First-principles data

compound; space group; case; functional; remark; result
wurtzite-structure GaN containing 4.17 at.% zinc and 2.08 at.% niobium relative to total cations; -; σ = 0, Ga45Zn2NbN48 SQS (one configuration), homogeneous P reversal, wurtzite → h-BN-like → inverted wurtzite; r²SCAN+rVV10; "this method missed its lab check; real films switch at far lower fields"; "intrinsic coercive field from the path's steepest slope (forward) 36.7 MV/cm; intrinsic coercive field from the path's steepest slope (backward) 36.6 MV/cm"
O-site vacancy defect within a 180° ferroelectric domain wall lying in the (100) plane of tetragonal PbTiO3; -; under SrTiO3 epitaxial constraint on a and b, charge state +2, defect at (0, 0.5, 0.5) in paraelectric-cell coordinates, wall area per defect 65 Å², wall advancing as a flat plane; HSE06 on r²SCAN+rVV10 geometries; "not checked against measurements; uncorrected for its images' field, which can attract the wall; may not be converged with the cell's length"; "barrier for the wall to step through the defect (easier direction) 0.313 eV; barrier for the wall to step through the defect (harder direction) 0.556 eV; highest overall climb for the wall to pass the defect (easier direction) 0.743 eV; highest overall climb for the wall to pass the defect (harder direction) 0.744 eV"
C15 Al2Ca; Fd-3m; -; DFT (r2SCAN); not checked against measurements; "share of the Fermi surface area (closed electron pockets) 37 %; share of the Fermi surface area (closed hole pockets) 64 %"
Al1 Cu1; C2/m; (100)-oriented surface, outer planes as cut: AlCu/Cu/Al/Al at depths of 0.0/1.1/1.2/1.5 Å, axes: 12.1 × 4.1 × 6.9 Å; optB88-vdW//rev-vdW-DF2; not checked against measurements; work function 4.52 eV
amorphous SiO2 film surface with an areal OH density of 4.1/nm²; -; "reaction O-[C3H9Si]* + HfCp(OMe)3 → O-Hf(C5H5)(OMe)2* + [C3H9Si]OMe (HfCp(OMe)3 = (cyclopentadienyl)trimethoxohafnium) at a full inhibitor layer of (dimethylamino)trimethylsilane (bound by SiMe3(NMe2) + H* → SiC3H9* + C2H7N; 2.8 per nm²), less one molecule per cell,, supercell area 1.45 nm², p_gas = 10 Pa"; transition-state theory on HSE06-D3(BJ)//r²SCAN+rVV10; "not checked against measurements; an unconfirmed saddle; one patch of a glass that a learned potential made; the separated products may be too high; the slab has a lower form; with estimated vibrations"; "log10 of the net rate per site in s⁻¹, ignoring competing reactions (150 °C) -20.0; log10 of the net rate per site in s⁻¹, ignoring competing reactions (250 °C) -17.2; log10 of the net rate per site in s⁻¹, ignoring competing reactions (350 °C) -15.3"
2×1-reconstructed Ge(001), otherwise H-terminated; -; "reaction SiH2CH3* → SiH* + CH4(g) (elimination from an adsorbed fragment; the group's CH3 leaves with one of its own H atoms) at the two atoms of one dimer (Ge-SiH2CH3 and Ge-H), 2.56 nm² surface cell"; ωB97M-V//r²SCAN+rVV10; not checked against measurements; "activation barrier (from the start of the path) 2.94 eV; reverse barrier (from the adsorbed products) 1.26 eV; overall barrier (largest rise from any state to a later one, desorption included) 2.94 eV"
otherwise clean GaAs(001)-c(4×4)α; -; reaction CH3* → CH3(g) (desorption of a radical) at a surface Ga atom, a neighbouring As bears nothing, the dimer is the middle one of its block, 1.28 nm² cell; r²SCAN+rVV10; -; length of the Ga-C bond before it breaks 1.96 Å
bare (111)-oriented copper surface; -; Ge atom (bonded to 2 H, and to 3 Cu of the surface) of intact adsorbed GeH2, θ = 1.14 nm⁻²; RPBE ΔSCF on r²SCAN+rVV10 geometries; "not checked against measurements; a 3p hole stands in for the 3d one; at best metastable, as a reacted form is lower"; core-level Ge 3d5/2 binding-energy shift (relative to Ge bonded to 2 H in gaseous GeH2, after adding the adsorbate-free surface's work function) -4.21 eV
alpha-Al2O3; R-3c; Si_i migration, path: the lowest for long-range travel, charge +4; DFT (r2SCAN); "depends on the cell's size; not checked against measurements"; migration barrier 2.81 eV
elementary step *Rh(CH3C(O)CHC(CH2)O)(acac) → *Rh(acac) + *CH3C(O)CHC(CH2)O over Rh(211); -; acac: acetylacetonate; harmonic transition-state theory on r²SCAN+rVV10//rev-vdW-DF2; "the same calculation in rev-vdW-DF2 missed its lab check on barriers; the slab's lower magnetic state isn't used"; "log10 of the forward rate constant in s⁻¹ (200 °C) 2.5; log10 of the forward rate constant in s⁻¹ (300 °C) 4.1; log10 of the forward rate constant in s⁻¹ (400 °C) 5.3; log10 of the backward rate constant in s⁻¹ (300 °C, per site at unit coverages) 3.1"
SbO2 + F⁺ dissociation channel of isolated SbO2F⁺; -; -; ωB97M-V//ωB97X-D3(BJ); not checked against measurements; dissociation energy at 0 K 9.52 eV
bare Mo(110); -; C atom (bonded to 2 H, O and C) of intact adsorbed BuOH, coverage 0.89 per nm²; r²SCAN+rVV10; -; "bond length C-H 1.09 Å; bond length C-O 1.45 Å; bond length C-C 1.51 Å; height above the adsorbate-free surface's top heavy atom 3.4 Å"
Al3Sc; Pm-3m; Cl trapped at a vacancy of Sc, Cl next to 12 Al; RPBE on rescaled r²SCAN geometries; not checked against measurements; "binding energy of interstitial Cl to the vacancy (positive if they attract, without zero-point energy) 2.57 eV; binding energy of interstitial Cl to the vacancy (positive if they attract, with zero-point energy from r2SCAN) 2.58 eV"
Aurivillius-phase SrBi2Ta2O9; Cmc21; Sn dopant on a Bi site (Sn_Bi); DFT (r2SCAN); -; "distance from the Sn atom to its nearest neighbour, O (charge +1) 2.04 Å; displacement of the Sn atom from the lattice site (charge +1) 0.32 Å"
monoclinic As2Te3; -; Hf dopant on an As site (Hf_As), 4i site, CN = 6 (Te), mean d = 2.87 Å; HSE06 + a hydrogenic model with r²SCAN's band mass; "spin-orbit coupling matters here, and is left out; less sure for a partly filled d or f shell; this method missed its lab check"; "transition level above valence band (+1/0) 0.76 eV; transition level below conduction band (+1/0) 0.00 eV"
monoclinic HfO2; P21/c; Ru dopant on a Hf site (Ru_Hf), spin-polarized, total moment 1 μB at charge state -1 and 0 μB at charge state -2; DFT (r2SCAN); "the host also self-traps holes; such barriers missed their lab check, and real ones can be far lower"; Marcus capture barrier (hole capture at charge -2) 1.86 eV
elementary step cyclo[CCH(O)CH2CH2CHCHCH2CH2]* + O* -> cyclo[CCH(O)CH2CH2CCHCH2CH2]* + OH* on the Ir(111) surface; -; -; RPBE//rev-vdW-DF2; -; activation barrier from the separately adsorbed reactants 1.44 eV
CpH adsorbed on Si-terminated hexagonal MoSi2(10-11); -; -; r²SCAN+rVV10//rev-vdW-DF2; the same calculation in rev-vdW-DF2 missed its lab check on binding energies; "harmonic free energy of adsorption at 10 Pa (200 °C) -0.17 eV; harmonic free energy of adsorption at 10 Pa (300 °C) 0.11 eV; harmonic free energy of adsorption at 10 Pa (400 °C) 0.38 eV"
Ga1 In1 O4 Zn1; P2/m; gallium–oxygen divacancy (V_Ga–V_O), ordered cation arrangement, O site bonded to 2 Ga and 2 Zn at 1.99 Å on average, net magnetization 2 μB (q = +1), 1 μB (q = 0); DFT (r2SCAN); "one charge is never the lowest (negative U); such values missed their lab check"; emission width at 0 K (electron capture at charge +1) 0.36 eV
neutral Si atom interacting with a neutral Sr atom in vacuum; -; lowest state found, referenced to the free atoms; scalar-relativistic r²SCAN; not checked against measurements; "interaction energy (1.8 Å apart) 4.477 eV; interaction energy (2 Å apart) 1.839 eV; interaction energy (2.2 Å apart) 0.156 eV; interaction energy (2.4 Å apart) -0.880 eV; interaction energy (2.6 Å apart) -1.604 eV"
the aqueous cleavage of the Si-O bond of Si(CH3)3-OSi(OH)3 (a cluster model of a silylated oxide or low-k film) by NH2OH (by its O); -; 3 further explicit waters, etchant at 1 mol/L, direct path with no adduct; LC-ωPBE-D3(BJ)/SMD//B3LYP-D4; this method missed its lab check; "Gibbs energy of the reactant complex relative to the separated reactants (25 °C) 17.0 kJ/mol; Gibbs energy of the transition state relative to the separated reactants (Si-O forms and Si-O breaks, 25 °C) 120.3 kJ/mol; Gibbs energy of the product complex relative to the separated reactants (25 °C) 41.9 kJ/mol"
first transition state in the aqueous cleavage of the Si-H bond of Si(OSiH3)(SiH3)(OH)-H (a cluster model of silicon with oxygen) by water; -; "3 further explicit waters, in pure water, associative path; at this point: Si-O forms and 2 H transfers"; ωB97M-V/SMD//B3LYP-D4; -; "Si-H Wiberg bond order (bond to the leaving group) 0.83; intrinsic atomic orbital charge on the central Si 1.25 e; intrinsic atomic orbital charge on the leaving H -0.23 e; Si-O Wiberg bond order (forming bond) 0.49"
Dy-substituted GaN in the zinc blende structure, with a Dy cation site fraction of 33.3%; -; zero stress, one Ga32Dy16N48 special quasirandom structure (SQS); r²SCAN+rVV10; -; "effective coordination number of Ga 4.0; mean bond length of Ga 1.973 Å; effective coordination number of Dy 4.0; mean bond length of Dy 2.230 Å; effective coordination number of N 3.6; mean bond length of N 2.021 Å"
MoH2Cp2 adsorbed on Mo/N-terminated β-Mo2N(001); -; -; rev-vdW-DF2; -; "zero-point energy change on adsorption -0.15 eV; net Bader charge on the adsorbate -1.16 e; work function change on adsorption (one adsorbate per 1.62 nm²) -0.52 eV; highest harmonic wavenumber of the adsorbate 3155 cm-1"
gaseous P2; -; name: diphosphorus; PBE0-D3(BJ)//ωB97X-D3(BJ); -; vertical ionization energy 10.51 eV
otherwise clean Al0.25Ga0.75N(10-10) surface; -; reaction H* + H* → H2(g) (recombinative desorption) at two bonded surface atoms (Ga-H and N-H), 1.29 nm² surface cell; HSE06-D3(BJ)//r²SCAN+rVV10; "not checked against measurements; one random arrangement of the alloy"; "reaction energy (to the separated products) 2.05 eV; reaction energy (to the adsorbed products, before desorption) 1.85 eV; desorption energy of the gaseous product 0.19 eV"
TiS; P-6m2; r2SCAN structure; r²SCAN + Boltzmann transport with a constant mean free path; "this method missed its lab check; a component's sign depends on the scattering that is assumed"; "ordinary weak-field Hall coefficient at 295 K (negative if electron-like) (field along a) 43.5 ×10⁻¹⁰ m³/C; ordinary weak-field Hall coefficient at 295 K (negative if electron-like) (field along c) -1.06 ×10⁻¹⁰ m³/C; ordinary weak-field Hall coefficient at 295 K (negative if electron-like) (averaged over directions) 28.6 ×10⁻¹⁰ m³/C"
uncovered Pd(111) surface; -; etch step HF(g) → F (on 3 Pd) + H (on 3 Pd) (HF breaking its H-F bond), 1.05 nm² surface cell; RPBE//r²SCAN+rVV10; "not checked against measurements; its electronic state is in doubt"; "adsorption energy before reaction (negative if bound) 0.03 eV; reaction energy (from the separated reactants to the product) 0.54 eV"
amorphous indium-zinc oxide (1:3 In:Zn); -; "Zn atom (with a share of the trapped electrons; neighbours O at 1.99, 2.04 and 2.05 Å; nearest metal Zn at 2.37 Å; 2.03 Å from the defect) at interstitial H (charge -1; as a hydroxyl; nearest metals Zn at 2.0 Å, Zn at 2.2 Å, Zn at 2.6 Å, In at 2.6 Å and Zn at 2.7 Å)"; DFT (r2SCAN); "a learned potential made the glass; it may ionize in a larger cell; metals trap two of the electrons, and in HSE06 such forms are almost never as stable as charge +1"; gain of s electrons in the atom's sphere (relative to the same atom without the defect) 0.10
neutral Be atom interacting with a neutral Sr atom in vacuum; -; lowest electronic state found, classical scattering, repulsive part of the potential, vs. center-of-mass energy; scalar-relativistic CCSD(T); "not checked against measurements; less sure, as one determinant describes the pair poorly"; "momentum-transfer cross section (at 100 eV) 2.44 Å²; momentum-transfer cross section (at 300 eV) 1.22 Å²; momentum-transfer cross section (at 1000 eV) 0.517 Å²; momentum-transfer cross section (at 3000 eV) 0.199 Å²"
gas-phase dissociative electron attachment e⁻ + TiCl2(NEt2) → TiCl(NEt2) + Cl⁻; -; -; PBE0-D3(BJ)//ωB97X-D3(BJ); not checked against measurements; thermochemical threshold energy at 0 K 1.24 eV
aqueous-phase attack of the NH2O⁻ ion that cleaves the Si–N bond of Si(NH2)2F-NHSiH3 (a cluster representing silicon nitride); -; extra explicit waters: 3, etchant: 1 M, mechanism: associative; PBE0-D3(BJ)/SMD//B3LYP-D4; "this method missed its lab check; the change with temperature is unreliable; probably overstates the barrier, as another protonated group would leave first; ωB97M-V's Si-N barriers are far below those from measured etch rates"; log10 of the Eyring rate per bond in s⁻¹ (80 °C, 1 mol/L of etchant) 3.5